We ran DFT-HSE06 on a nearest-neighbor Si(B)–V(B) pair in boron nitride (BN) (F-43m) (charge +1, spin 3/2, about Cs symmetry, nucleus: B with 4 N at 1.53 to 1.58 Å, 3.09 Å from the atom with the most spin, mean of 2 alike) (remark: in a test radical the isotropic part was over 25% off the all-electron value) and found that its ¹¹B isotropic HFCC is -6.65 MHz and its ¹¹B anisotropic hyperfine constant b (A∥ = a + 2b) is 1.05 MHz.